Simulation summary

crystal & symmetry & system & functional & result & lab value \\
\hline
triclinic Rb4In2S5 & P-1, No. 2 & - & DFT-r2SCAN & ρ_calc 3.43 g/cc; formation energy with respect to competing phases 3 meV/atom; cohesive energy 3.29 eV per atom & - \\
rhombohedral Ge2Te3 & R-3m, No. 166 & - & r2SCAN+rVV10 & enthalpy of formation -0.01 eV per atom & - \\
Cd2Pb2As3N & C2 & face: (1 0 0) & a learned potential, on slabs that it relaxed and DFT didn't & average surface energy of the equilibrium crystal shape from slabs relaxed with a machine-learned potential rather than DFT 0.53 J m-2; percentage area of the dominant form in the equilibrium habit, from slabs optimised with a machine-learned interatomic potential and not DFT 24 %; equilibrium morphology flatness from MLFF-optimised slabs without DFT re-optimisation 1.125; elongation of the equilibrium crystal shape from slabs relaxed with a machine-learned potential rather than DFT 1.08; equilibrium morphology sphericity (slabs optimised by ML potential, not by DFT) 0.95; Wulff area fraction of {100} from slabs relaxed with a machine-learned potential and not with DFT 17 % & - \\
ε-bismuth(III) oxide & - & - & DFT-r2SCAN & ρ_calc 8.51 g/cc; formation energy with respect to competing phases -40 meV/atom; cohesive energy 3.90 eV per atom & Bi2O3 (P21/c): cohesive energy = 1735.6 kJ/mol (298.15 K, enthalpy of atomisation at 298 K); Bi2O3 (α (bismite), P21/c): density = 9.371 g/cm³ (X-ray) \\